When NaTl2Rh3O8 (space group R3m) is calculated with r2SCAN meta-GGA, the electronic density of states at the Fermi level N(E_F) is 0.088 per eV per atom. When PtF6 (space group Pnma) is calculated with r2SCAN+rVV10, the electronic density of states at the Fermi level N(E_F) is 0.88 per eV per atom. When LaCe2AcN4 (space group P2/m) is calculated with r2SCAN meta-GGA, the electronic density of states at the Fermi level N(E_F) is 0.59 per eV per atom. We ran r2SCAN meta-GGA on Y7SbS5 (space group Cmcm) and found that its electronic density of states at the Fermi level N(E_F) is 0.57 per eV per atom. When ordered Hf0.5Ti0.5NiGe2 (space group P4mm) is calculated with r2SCAN meta-GGA, the electronic density of states at the Fermi level N(E_F) is 0.58 per eV per atom. When Sc6MgFe2 (space group Immm) is calculated with r2SCAN meta-GGA, the electronic density of states at the Fermi level N(E_F) is 1.07 per eV per atom. We ran r2SCAN meta-GGA on CoP4 (space group P2_1/c) and found that its electronic density of states at the Fermi level N(E_F) is 0.056 per eV per atom. When Pd4Cu3Sn (space group P4/mmm) is calculated with r2SCAN meta-GGA, the electronic density of states at the Fermi level N(E_F) is 0.28 per eV per atom.